Within DFT-HSE06, the Mg-S pair (MgSi–SC) in 4H-SiC in P63mc (4H polytype, charge +1, spin 1/2, on the quasi-cubic site of C and the quasi-cubic site of Si, about C1 symmetry, nucleus: C with 3 Si at 1.85 to 1.87 Å and 1 Mg at 2.10 Å, with the most spin) is found to have an isotropic ¹³C hyperfine coupling constant of 43.0 MHz, a ¹³C anisotropic hyperfine parameter b (A∥ = a + 2b) of 44.8 MHz, a spin-up minus spin-down electron count in the atom's Voronoi cell of 0.465 electrons, an atomic s spin population ρs (PAW sphere) of 0.014 electrons and a site-projected net spin of p character (PAW sphere) of 0.253 electrons.
A substitutional Hf impurity (HfC) in diamond (C) (charge -1, spin 1/2, about D2d symmetry, nucleus: C with 4 C at 1.54 to 1.55 Å, 4.37 Å from the atom with the most spin, mean of 8 alike) was studied in DFT-HSE06, where its isotropic ¹³C hyperfine coupling constant equals 8.54 MHz, its ¹³C anisotropic hyperfine parameter b (A∥ = a + 2b) equals 0.43 MHz, its spin-up minus spin-down electron count in the atom's Voronoi cell equals 0.004 electrons, its atomic s spin population ρs (PAW sphere) equals 0.001 electrons and its site-projected net spin of p character (PAW sphere) equals 0.002 electrons.
The C-Sr pair (CO–SrHf) in monoclinic HfO2 (charge -1, spin 1/2, on the O site with 3 Hf at a mean 2.08 Å, about C1 symmetry, nucleus: C with 1 O at 1.47 Å and 2 Hf at 2.15 to 2.25 Å, part of the defect and with the most spin) was studied in DD-PBE0 on HSE06 geometries, where its isotropic ¹³C hyperfine coupling constant equals 74.5 MHz, its ¹³C anisotropic hyperfine parameter b (A∥ = a + 2b) equals 64.0 MHz and its spin-up minus spin-down electron count in the atom's Voronoi cell equals 0.716 electrons.
Within r2SCAN on HSE06 geometries, the C-F pair (CO–FO) in ordered Hf0.5Zr0.5O2 in Pc (polar orthorhombic phase, Hf and Zr in alternate (001) planes, charge -2, spin 1/2, on the O site with 1 Hf and 2 Zr at a mean 2.11 Å and the O site with 2 Hf and 2 Zr at a mean 2.19 Å, about C1 symmetry, nucleus: C with 2 Zr at 2.09 to 2.15 Å and 2 Hf at 2.12 to 2.14 Å, part of the defect, 4.67 Å from the atom with the most spin) (remark: in a test radical the isotropic part was over 25% off the all-electron value) is found to have an isotropic ¹³C hyperfine coupling constant of -0.07 MHz and a ¹³C anisotropic hyperfine parameter b (A∥ = a + 2b) of 0.13 MHz.
Within DD-PBE0 on HSE06 geometries, C on N's site next to O on N's site in wurtzite AlN in P63mc (charge +1, spin 1/2, about C1 symmetry, nucleus: C with 4 Al at 1.91 to 2.04 Å, part of the defect and with the most spin) is found to have an isotropic ¹³C hyperfine coupling constant of 18.6 MHz, a ¹³C anisotropic hyperfine parameter b (A∥ = a + 2b) of 55.0 MHz and a spin-up minus spin-down electron count in the atom's Voronoi cell of 0.610 electrons.